1. low-density non-crystalline InGaZnO₄ (mass density 5.24 g/cm³), In atom (with a share of the trapped electrons; neighbours O at 2.16, 2.17, 2.32 and 2.39 Å; nearest metal Ga at 2.64 Å; 2.59 Å from the defect) at an O vacancy holding one H (charge -1; as H on metal; the missing O was bonded to 2 Ga and 1 Zn; nearest metals Ga at 2.0 Å, Ga at 2.2 Å, In at 2.6 Å, Zn at 2.6 Å and Ga at 3.3 Å): r²SCAN (remark: not checked against measurements; a learned potential made the glass; it may ionize in a larger cell; metals trap two of the electrons, and in HSE06 such forms are almost never as stable as charge +1; without the cell's charged background, about 0.2 eV higher per unit of positive charge; with the core hole its sign may differ) initial-state In 1s core-level binding energy shift relative to the In average in the defect-free film 0.22 eV, initial-state contribution to the In 1s binding energy shift, referenced to the same atom with no defect present -0.45 eV